TiSi2 (Cmcm), Ta migration by the vacancy mechanism, on Ti's site, paired with a vacancy of Ti, axes a < c < b; r2SCAN meta-GGA (remark: not checked against measurements; an upper bound; activation energies built on it missed their lab check); migration energy along [100] 5.53 eV; upper estimate of the hopping barrier for two-dimensional migration within the (010) plane 6.03 eV; upper bound on the migration barrier for three-dimensional diffusion 7.39 eV; highest transition-state energy among the impurity hops, referenced to the ground-state impurity–vacancy complex 4.74 eV
Ag (No. 225), vanadium–vacancy pair moving on the Ag sublattice, path: the lowest for long-range travel; RPBE; diffusion energy barrier 0.76 eV
Ni₂Si (No. 62), Ca diffusing by the vacancy mechanism, Ni-site species + V_Ni pair, cell setting with b < a < c; optB86b-vdW on r2SCAN geometries (remark: not checked against measurements; an upper bound; activation energies built on it missed their lab check); migration energy along [100] 1.64 eV; upper bound on the migration barrier for three-dimensional diffusion 1.86 eV
diffusion of the pair of substitutional Ti and a vacancy on Ru sites along the Σ3 (112)[1-10] symmetric tilt grain boundary in CsCl-type RuAl; r2SCAN meta-GGA (remark: not checked against measurements; the defect's lowest form includes an antisite, and might come apart); migration energy along [11̄0] 2.96 eV; migration energy along [111̄] 3.86 eV
CuAu-I ordered InGaAs2 (P-4m2), Se migration by the vacancy mechanism, an ordered alloy, path: the lowest for long-range travel within one plane, on As's site, paired with a vacancy of As, charge +2; r2SCAN meta-GGA (remark: the pair may not be bound; not checked against measurements); diffusion energy barrier 2.45 eV
diffusion of the pair of substitutional Al and a vacancy on Si sites in bulk MnP-type NiSi; RPBE (remark: not checked against measurements); energy barrier for migration 1.34 eV
TaN (No. 187), diffusion of interstitial Ir; PBEsol on r2SCAN geometries (remark: not checked against measurements); migration barrier within the (001) plane 2.15 eV; upper bound on the migration barrier for three-dimensional diffusion 3.78 eV; transition-state solution energy of Ir, highest saddle, vs. elemental bulk Ir 14.53 eV
Ti₂AlC (No. 194), Cr diffusing by the vacancy mechanism, replacing aluminum, with an aluminum-site vacancy as its partner; PBEsol on r2SCAN geometries (remark: not checked against measurements; activation energies built on it missed their lab check); migration barrier within the (001) plane 0.83 eV; highest transition-state energy among the impurity hops, referenced to the ground-state impurity–vacancy complex 0.58 eV
Ti₂N (No. 136), Zr diffusing by the vacancy mechanism, replacing titanium, with a titanium-site vacancy as its partner; RPBE on r2SCAN geometries (remark: not checked against measurements; activation energies built on it missed their lab check); migration energy along [001] 2.26 eV; upper bound on the migration barrier for three-dimensional diffusion 2.30 eV; highest transition-state energy among the impurity hops, referenced to the ground-state impurity–vacancy complex 2.00 eV
MoSi₂ (No. 139), Zr diffusing by the vacancy mechanism, replacing molybdenum, with a molybdenum-site vacancy as its partner; RPBE on r2SCAN geometries (remark: not checked against measurements; an upper bound; activation energies built on it missed their lab check); migration barrier within the (001) plane 5.64 eV; highest transition-state energy among the impurity hops, referenced to the ground-state impurity–vacancy complex 3.63 eV
MoC (No. 187), Ir diffusing by the vacancy mechanism, replacing molybdenum, with a molybdenum-site vacancy as its partner; PBEsol on r2SCAN geometries (remark: not checked against measurements; activation energies built on it missed their lab check); migration energy along [001] 3.66 eV; upper bound on the migration barrier for three-dimensional diffusion 4.05 eV; highest transition-state energy among the impurity hops, referenced to the ground-state impurity–vacancy complex 2.01 eV
periclase (MgO), Cd–vacancy pair moving on the Mg sublattice, path: the lowest for long-range travel, charge -2; r2SCAN meta-GGA (remark: not checked against measurements); diffusion energy barrier 2.09 eV; volume of migration, defined as +∂E_m/∂p 5.4 Å³; dE_m/dε for in-plane biaxial strain, (001) plane (ε > 0 in tension, min. over orientations) -129 meV/%; highest slope of migration energy vs. tensile biaxial strain in the (001) plane among hop orientations -52 meV/%; lowest (signed) strain coefficient of the migration energy among orientations, under uniaxial tension along [110] -150 meV/%; max. dE_m/dε over orientations (uniaxial stress ∥ [110], tensile ε > 0) 27 meV/%
ZrSi₂ (No. 63), Nb diffusing by the vacancy mechanism, Zr-site substitution with a V_Zr partner, c < a < b setting; r2SCAN meta-GGA (remark: not checked against measurements; activation energies built on it missed their lab check); migration barrier within the (010) plane 5.34 eV; upper bound on the migration barrier for three-dimensional diffusion 5.63 eV; highest transition-state energy among the impurity hops, referenced to the ground-state impurity–vacancy complex 5.34 eV
MoN (No. 62), diffusion of interstitial Sn, setting with b shortest and a longest; r2SCAN meta-GGA (remark: not checked against measurements; the perfect host can distort, which makes this less sure); migration energy along [010] 2.85 eV; migration barrier in all three dimensions 3.22 eV; transition-state solution energy of Sn, highest saddle, vs. elemental bulk Sn 14.32 eV
W (No. 223), Na diffusing by the vacancy mechanism, replacing tungsten, with a tungsten-site vacancy as its partner; r2SCAN meta-GGA (remark: not checked against measurements); migration energy along [010] 3.51 eV; upper bound on the migration barrier for three-dimensional diffusion 3.75 eV; highest transition-state energy among the impurity hops, referenced to the ground-state impurity–vacancy complex 2.80 eV; E_b(solute–vacancy), with E_b > 0 for attraction 1.09 eV
diffusion of the pair of substitutional Sb and a vacancy on Si sites in bulk C11b WSi2; r2SCAN meta-GGA (remark: not checked against measurements); energy barrier for migration 1.06 eV
Mo2C (Pbcn), Au migration by the interstitial mechanism, axes a < c < b; RPBE on r2SCAN geometries (remark: not checked against measurements); migration energy along [001] 0.79 eV; upper estimate of the hopping barrier for two-dimensional migration within the (010) plane 2.21 eV; upper bound on the migration barrier for three-dimensional diffusion 2.39 eV; transition-state solution energy of Au, highest saddle, vs. elemental bulk Au 7.48 eV
diffusion of the B interstitial or interstitialcy along the Σ3 (111)[1-10] symmetric tilt grain boundary in diamond-cubic Si, charge +1; r2SCAN meta-GGA (remark: not checked against measurements; no finite-size charge correction; not relaxed in its magnetic state); migration energy along [11̄0] 0.78 eV; migration energy along [112̄] 0.78 eV; minimum migration barrier over directions, relative to the bulk value 0.04 eV
diffusion of the interstitial C in bulk θ-CuAl2; r2SCAN+rVV10 (remark: the same calculation in r2SCAN missed its lab check); energy barrier for migration 0.84 eV
MoP (No. 187), Sn diffusing by the vacancy mechanism, replacing molybdenum, with a molybdenum-site vacancy as its partner; optB86b-vdW on r2SCAN geometries (remark: not checked against measurements; a structure wasn't relaxed in its final electronic state; an upper bound; activation energies built on it missed their lab check); migration barrier within the (001) plane 3.72 eV; upper bound on the migration barrier for three-dimensional diffusion 4.33 eV; highest transition-state energy among the impurity hops, referenced to the ground-state impurity–vacancy complex 0.67 eV
TiC (No. 225), diffusion of interstitial vanadium; optB86b-vdW on r2SCAN geometries (remark: not checked against measurements); migration barrier in all three dimensions 0.84 eV; transition-state solution energy of V, highest saddle, vs. elemental bulk V 7.61 eV
NiSi2 (Fm-3m), La migration by the vacancy mechanism, on Si's site, paired with a vacancy of Si; r2SCAN meta-GGA (remark: not checked against measurements; an upper bound; activation energies built on it missed their lab check); migration barrier in all three dimensions 2.14 eV
ZrC (No. 225), Au diffusing by the vacancy mechanism, replacing zirconium, with a zirconium-site vacancy as its partner; PBEsol on r2SCAN geometries (remark: not checked against measurements; an upper bound; a lower path may be missing; activation energies built on it missed their lab check); migration barrier in all three dimensions 5.76 eV; highest transition-state energy among the impurity hops, referenced to the ground-state impurity–vacancy complex 5.01 eV
sinoite (Si₂N₂O), diffusion of interstitial Co, path: the lowest for long-range travel along one line, charge 0; HSE06 hybrid DFT (remark: not checked against measurements); diffusion energy barrier 0.53 eV